DFT results

At the N12-SX level, PdRh [P3m1] shows a computed band gap of 0.0 eV.
According to r²SCAN, half-Heusler HfRhAs [F-43m] has a bulk modulus of 168 GPa.
At the HSE06 level, a neutral Te vacancy (next to 3 Cd and 1 Hg) in Cd3HgTe4 [Pmm2] (32-atom cell, from the pure elements) shows a defect formation energy of 2.1 eV.
At the PBEsol level, V5Sb4 [I4/m] shows a density of states within about 0.4 eV of the Fermi level of 0.696 states/eV per atom.
At the HSE06 level, a Bi substitutional on Te (BiTe) in stannite ZnCu2SiTe4 (site fraction 1/16) (remark: doubtful: it includes the strain energy of another functional's geometry) shows a substitution energy of 1.6 eV.
According to r2SCAN+D3(BJ)-ATM, PdZrAs [P31m] has a density of states within about 0.4 eV of the Fermi level of 0.573 states/eV per atom.
At the r²SCAN level, the (10-10) Pt2SrGe surface [P63/mmc] (t_film = 7.5 Å) shows a surface energy of 1.3 J/m².
At the HSE06+D3 level, a sheet of In2S3 [Cmc21] (1 layer) shows an electron affinity of 4.5 eV.